Computed values

Ca3Y (P4/nmm), V_Ca^0 (site 1 of 3), 32-atom supercell, Ca-rich conditions / SevenNet-l3i5 (machine-learned potential) / E_f: 0.67 eV
FeIrTi2 (Fm-3m), O_i^0, 32-atom simulation cell, with respect to the elemental phases / BEEF-vdW (remark: doubtful: it includes the strain energy of another functional's geometry) / E_f: -2.09 eV
MgFePO5 (P1), neutral H interstitial, 32-atom cell, from the pure elements / r²SCAN / E_f: -0.18 eV
Mg2TiRh4In (P4/mmm), neutral Ti vacancy, 32-atom cell, from the pure elements / GGA-PBEsol / E_f: 4.80 eV